Computed values

| Compound | Space group | System | Functional | Remark | Result |
|---|---|---|---|---|---|
| W₃AgRh₈ | P1, #1 | close pair | HSE06 hybrid DFT | - | density of states within about 0.4 eV of the Fermi level 0.477 states/eV per atom |
| SnSe | - | Sb substituting for Sn in a sheet, 1 in 18 | r2SCAN meta-GGA | doubtful: the cells may differ in a second way, such as a distortion that only some of them made, so their differences needn't come from the stated change | electron affinity 3.45 eV |
| Fe5PtPdNi3 | Amm2 | (010) surface, 3.6 Å film | DFT (PBEsol) | doubtful | spin polarisation near the Fermi level -55.74 % |
| Zr₄SnC₂Se | P6̄m2, #187 | neutral Zr monovacancy (VZr) (site 2 of 2), 32-atom cell, from the pure elements | optB86b-vdW | doubtful: it includes the strain energy of another functional's geometry | formation energy 4.64 eV |
| TlIn4I5 | Immm | (100) surface, 7.2 Å film | HSE06 hybrid DFT | - | calculated band gap 1.83 eV |
| Mo₂RhNi | P4/mmm, #123 | - | r2SCAN meta-GGA | - | lattice constant a 2.685 Å; lattice constant c 7.621 Å; density 10.69 g/cm³; mean distance to the nearest neighbour 2.650 Å; mean distance from Ni to its 12 nearest neighbours 2.654 Å |
| LiScPdSn | F4̄3m, #216 | (1 1 0) facet, 6.8 Å film | r2SCAN meta-GGA | - | calculated band gap 0.00 eV |
| Ga₂Te₅ | Cmc2₁, #36 | two-dimensional (2D) nanosheet, 1 layer | HISS | - | electron affinity 3.81 eV |
| KLiMnCl6 | P312 | (11-20) surface, 6.2 Å film | r2SCAN meta-GGA | - | electron affinity 6.41 eV |
| MoP | I41md | - | BEEF-vdW | - | density of states within about 0.2 eV of the Fermi level 0.612 states/eV per atom; mean Fermi velocity 3.911 10⁵ m/s |
| HfPt₂S₃Se₃ | P3m1, #156 | - | HSE06+D3(BJ) | - | calculated widest gap near the Fermi level 0.817 eV; calculated gap between filled and empty levels 0.817 eV |
| Ca2MgPd3As4 | P-4m2 | Au substituting for Pd (4-fold site), 1 in 12 | DFT (PBEsol) | - | density of states within about 0.4 eV of the Fermi level 0.357 states/eV per atom |
| Ca2NiCuSn4 | Amm2 | (110) surface, 7.8 Å film | r2SCAN meta-GGA | - | density of states within about 0.2 eV of the Fermi level 0.603 states/eV per atom |
| Zr3Ga5 | Cmcm | - | HSE06 hybrid DFT | - | density of states within about 0.4 eV of the Fermi level 0.300 states/eV per atom |
| Sr₂PdAg | Fm3̄m, #225 | (1 1 0) facet, 5.3 Å film | r2SCAN meta-GGA | - | calculated band gap 0.00 eV |
| La₃FeAu | C2/m, #12 | - | r²SCAN+rVV10 | - | density of states within about 0.2 eV of the Fermi level 0.914 states/eV per atom; spin polarisation near the Fermi level -13.64 %; largest spin moment on one atom 2.471 μB |
| Ca₂Pt₃AlSi₄ | C222, #21 | Ni at the Pt position (NiPt) (4-fold site), 1 in 9 | r2SCAN meta-GGA | doubtful: it includes the strain energy of another functional's geometry | substitution energy 1.24 eV |
| WPt₉In₂ | P4/mmm, #123 | neutral Pt monovacancy (VPt) (site 2 of 4), 24-atom cell | r2SCAN meta-GGA | - | density of states within about 0.4 eV of the Fermi level 0.480 states/eV per atom |
| Fe2Pt2Ni3 | I4/mmm | - | r2SCAN meta-GGA | - | density of states within about 0.4 eV of the Fermi level 0.956 states/eV per atom; spin polarisation near the Fermi level -63.49 %; largest spin moment on one atom 3.132 μB |
| AgRh₅Se₈ | I4̄m2, #119 | - | r2SCAN meta-GGA | - | density of states within about 0.4 eV of the Fermi level 0.520 states/eV per atom |
| LaFe2PN | Cmcm | (100) surface, 7.5 Å film | r2SCAN meta-GGA | - | work function 3.53 eV |
| RaAs₂O₆ | P3̄1m, #162 | (101̄1) facet, 13.9 Å film | BEEF-vdW | - | ionization energy 6.73 eV |
| Ta₂Ru₃Pd₃ | Pmmm, #47 | Zn at the Pd position (ZnPd) (next to 2 Pd, 6 Ru and 4 Ta), 1 in 12 | r²SCAN+rVV10 | - | density of states within about 0.4 eV of the Fermi level 0.655 states/eV per atom |
| TaNi₄Ga | C2/m, #12 | (1 0 0) facet, 8.5 Å film | HISS | - | calculated band gap 0.00 eV |